At the r2SCAN meta-GGA level, an excess nitrogen atom in a-TaC (ensemble average over cells) (remark: not checked against measurements; the glass itself settled at a site, which makes this unsure; a cell of the glass isn't fully settled; a most stable site has a host atom moved to another place, and a lower one may have been missed; a site's energy may be too low, if the glass itself settled; a learned potential made the glass) shows a ΔZPE of the solution energy at the ground-state site, from gas-phase N$_2$ of 0.02 eV.
According to harmonic transition-state theory on RPBE//rev-vdW-DF2, the reaction SiH(CH3)3* → Si(CH3)3* + H* on Ir(111) precovered with 7.8 Cl per nm² (1.03 nm² cell) (remark: the search may have missed a lower arrangement of the layer; may be too fast, as any rise to the separated fragments isn't counted; the reactant is unbound in this method, so this means little) has a log₁₀ of the forward rate constant k$_f$ (s⁻¹) at 200 °C of -6.8, a log₁₀ of the forward rate constant k$_f$ (s⁻¹) at 300 °C of -3.8 and a log₁₀ of the forward rate constant k$_f$ (s⁻¹) at 400 °C of -1.7.
At the r2SCAN on HSE06 geometries level, Hg at the Zr position (Hg$_\text{Zr}$) in monoclinic zirconium(IV) oxide (charge -1, spin 1/2, about C1 symmetry, nucleus: Zr with 7 O at 2.06 to 2.29 Å, 2.11 Å from the atom with the most spin) (remark: this charge is never the stable one) shows a C$_Q$(⁹¹Zr) of -24.2 MHz and an integrated spin magnetization in the atom's Voronoi volume of -0.003 electrons.
At the harmonic transition-state theory on RPBE//rev-vdW-DF2 level, the reaction SiI* → I* + Si* on Si/Ti-terminated C54-TiSi2(131) (axes a < b < c) (remark: no saddle was found on the path) shows a log₁₀ of the forward rate constant k$_f$ (s⁻¹) at 200 °C of 13.0, a log₁₀ of the forward rate constant k$_f$ (s⁻¹) at 300 °C of 13.0, a log₁₀ of the forward rate constant k$_f$ (s⁻¹) at 400 °C of 13.1 and a log₁₀(k_−1/s⁻¹), reverse step, per site with θ = 1 for each reacting adsorbate, T = 300 °C of 8.3.
According to r2SCAN+rVV10 on rescaled r2SCAN geometries, Cl trapped at a vacancy of Co in CoSi (P213) (Cl next to 5 Si and 2 Co, including the vacancy's formation, Cl taken from Cl2 gas, removed Co referred to the pure element) (remark: not checked against measurements) has a solution energy without ZPE correction of 6.35 eV and a solution energy E$_{sol}$ with r²SCAN ZPE of 6.38 eV.
At the r2SCAN+rVV10//rev-vdW-DF2 level, CH$_3$NH$_2$(ads) → CH$_3$(ads) + NH$_2$(ads) on mixed-terminated (Al/Ru) RuAl(110) (remark: the same calculation in rev-vdW-DF2 missed its lab check; the slab's lower magnetic state isn't used) shows an activation barrier relative to the adsorbed reactant of 2.13 eV and a transition-state energy relative to the gas-phase reactant of 0.77 eV.
According to ωB97X-D3(BJ), the reactant complex (RC) for the ligand-exchange reaction MoBr$_4$ + SiCl$_4$ → MoBr$_3$Cl + SiBrCl$_3$ in the gas phase (multiplicity = 3) has a r_Si–Br (bond formed during the reaction) of 3.99 angstrom and a MBO(Si–Br) for the bond formed during the reaction of 0.00.
According to HSE06 (partly with r2SCAN force constants) + T-matrix and Boltzmann transport, Ti at the In position (Ti$_\text{In}$) in wurtzite indium mononitride (P6$_3$mc) (charge state +1, free-carrier scattering neglected, defect concentration 1 × 10²⁰ cm⁻³, directionally averaged) (remark: the same calculation in r2SCAN missed its lab check on dopants that give free carriers; the defect's scattering is probably a little low; from a small supercell, whose images affect the defect strongly) has a κ$_{lat}$(200 K) of 113 W/m-K, a κ$_{lat}$(400 K) of 56.5 W/m-K and a κ$_{lat}$(600 K) of 38.1 W/m-K.
According to r2SCAN+rVV10, the band of the symmetric C-H stretch of CH3 bonded to N (mixed with the C-H stretch of CH3 bonded to N; 6 modes per cell) at the reacting site after the step Hf-O-H* + Hf(NMe2)4 → Hf-O-Hf(NMe2)3* + HNMe2 (earlier: HfCl4 binds at O-H and loses Cl as HCl, then H2O replaces the grafted group's Cl with OH, releasing HCl (three times)) on α-cristobalite SiO$_2$(101) slab bearing 4.9 single silanols (≡Si-OH) per square nanometer of surface (1.6 nm² per periodic cell) (remark: the product may have lower forms) has a ⟨d⟩ of the stretching bonds of 1.101 angstrom and a Cartesian force constant of the bonded pair projected onto the bond axis of 27.3 eV/Å².
At the r2SCAN meta-GGA level, an O atom (bonded to 1 In, 1 Ga and 1 Zn; 2.73 Å from the defect) at an O vacancy (charge 0; the missing O was bonded to 1 Ga and 3 Zn; nearest metals Ga at 1.4 Å, Zn at 1.7 Å, Zn at 1.7 Å, Zn at 2.3 Å and Zn at 3.3 Å) in amorphous 1:1:2 indium-gallium-zinc oxide (remark: not checked against measurements; a learned potential made the glass; with the core hole its sign may differ) shows an initial-state contribution to the O 1s binding energy shift from the average over O atoms in the defect-free film of -0.40 eV and an initial-state ΔBE(O 1s) vs. the same atom without the defect of -0.01 eV.
According to transition-state theory with Eckart tunneling on PW6B95-D3(BJ)//ωB97X-D3(BJ), the vapor-phase oxidative addition (OA) step IrH(PF$_3$)$_3$ + CH$_3$CH$_2$I → IrH(C$_2$H$_5$)I(PF$_3$)$_3$ (remark: the same calculation in ωB97M-V missed its lab check on rates; may be far slower at low pressure; backside and radical paths weren't searched) has a log10 k at 100 °C (high-pressure limit, k in cm³ molecule⁻¹ s⁻¹) of -25.3, a log10 k at 200 °C (high-pressure limit, k in cm³ molecule⁻¹ s⁻¹) of -23.4, a log10 k at 300 °C (high-pressure limit, k in cm³ molecule⁻¹ s⁻¹) of -22.2 and a log10 k at 400 °C (high-pressure limit, k in cm³ molecule⁻¹ s⁻¹) of -21.3.
According to r2SCAN meta-GGA, a Zn atom (bonded to 3 O; 3.83 Å from the defect) at an O vacancy (charge 0; the missing O was bonded to 3 In; nearest metals In at 1.6 Å, In at 2.0 Å, In at 2.1 Å, Zn at 3.6 Å and Zn at 3.6 Å) in amorphous In-Zn oxide (In:Zn = 2:1) (remark: such values missed their lab check; a learned potential made the glass) has an electric quadrupole interaction constant C_Q(⁶⁷Zn) of 46.9 MHz and an electric-field-gradient (EFG) asymmetry η of 0.26.
At the HSE06 on r2SCAN+rVV10 geometries level, (Hf, C)-codoped rock-salt Al$_{0.75}$Sc$_{0.25}$N with 2.08% of the cations replaced by Hf and 2.08% of the anions by C (fully relaxed Al$_{35}$Sc$_{12}$HfCN$_{47}$ supercell, one special quasi-random structure) (remark: this method missed its lab check) shows a computed bandgap (counting any defect levels) of 2.53 eV.
According to r2SCAN ΔSCF on r2SCAN+rVV10 geometries, a surface Hf atom (bonded to 7 O, and to F of the adsorbate; 3.8 Å below the adsorbate-free surface's top heavy atom) beside intact adsorbed BF3 on amorphous HfO$_2$ surface with F at an areal density of 6.7 atoms/nm² (surface coverage 0.84 nm⁻²) (remark: its lab check passed, but had no case like this; one small patch, and a learned potential made the glass; the surface is metastable, as it has a lower form; less sure for a transition metal in a compound) has a Hf 4f7/2 binding energy shift relative to the substrate peak of 0.70 eV, an initial-state contribution to the Hf 4f7/2 core-level shift relative to the substrate peak of 0.67 eV and a Hf 4f7/2 final-state shift vs. the substrate line of 0.03 eV.
According to PBEsol on rescaled r2SCAN geometries (VASP), O substituting for Si at the (0001) triple Shockley-type stacking fault, (5,3) in Zhdanov notation, in carborundum (SiC) (P6$_3$mc) (4H polytype, Zhdanov symbol read towards the Si-terminated face, charge state q = 0) (remark: not checked against measurements) has a ΔE$_{seg}$ = E(site nearest fault plane) − E(bulk hexagonal site) of -0.001 eV and a segregation energy at the most stable site near the fault (relative to the bulk hexagonal site, negative if bound) of -0.010 eV.
According to r2SCAN meta-GGA, MgAl2O4 (Fd-3m) (spinel structure, in tension along [110], other stresses relaxed) has a volume change at 1% tensile strain of 0.5 %, a volume change at 2.5% tensile strain of 1.1 %, a volume change at 5% tensile strain of 2.1 %, a volume change at 7.5% tensile strain of 2.9 %, a volume change at 10% tensile strain of 3.3 % and a volume change at 12.5% tensile strain of 3.4 %.